Computed values

- ordered Al0.8Ga0.2Sb [I-4]: DFT (PBEsol) bulk elastic modulus 53 GPa
- Nb6MoPd [Cmmm]: MACE-MPA-0 (machine-learned potential) bulk elastic modulus 195 GPa
- PbMgSSe [R3m], R3m-ordered, unlike-pair fraction 25%: SevenNet-0 (machine-learned potential) bulk elastic modulus 58 GPa
- NbAgGe2 [P4/nmm]: hybrid DFT (HSE06) bulk elastic modulus 139 GPa
- TaPt2Ni [I4/mmm]: MACE-MPA-0 (machine-learned potential) bulk elastic modulus 275 GPa
- Rb2GeClBr3 [Immm]: DFT (PBEsol) bulk elastic modulus 19 GPa
- Pd2B [P63/mmc]: DFT (PBEsol) bulk elastic modulus 197 GPa
- Sc3RuCoGa4 [P-6]: SevenNet-l3i5 (machine-learned potential) bulk elastic modulus 114 GPa
- RbCdBiBr6 [P312]: DFT (PBEsol) bulk elastic modulus 11 GPa
- AuAg [I41/amd], I41/amd symmetry prior to optimization: DFT (r2SCAN) bulk elastic modulus 128 GPa
- CsLaSeTe [R3m]: DFT (PBEsol) bulk elastic modulus 30 GPa
- MnFeHfGe2 [I-4m2]: DFT (r2SCAN) (remark: doubtful) bulk elastic modulus 131 GPa
- Hf3V4N7 [C2/m]: DFT (r2SCAN) bulk elastic modulus 259 GPa
- FrAg2CuS2 [C2/m]: DFT (PBEsol) bulk elastic modulus 15 GPa
- Fr3RbK2Bi2 [P3m1]: PET-MAD-S 1.6 (machine-learned potential) bulk elastic modulus 10 GPa
- Ti4NbCN4 [R3m]: MACE-MPA-0 (machine-learned potential) bulk elastic modulus 277 GPa